the reaction CHCHCCH* → CHCCHC* + H* on Ru(10-11) / RPBE//rev-vdW-DF2 / reaction barrier measured from the adsorbed reactant 0.52 eV
reaction Mo(Cp)* → Mo(cyclo[CCHCHCHCH])* + H* on Mo(111) / rev-vdW-DF2 (remark: this method missed its lab check) / reaction barrier measured from the adsorbed reactant 1.21 eV